DFT results

According to DFT (LDA), W3TaCN3 (P3m1, trigonal) (remark: doubtful: it includes the strain energy of another functional's geometry) has an enthalpy of formation of -0.51 eV per atom.
According to DFT (r2SCAN), Zr3N (P6322) has an enthalpy of formation of -1.05 eV per atom.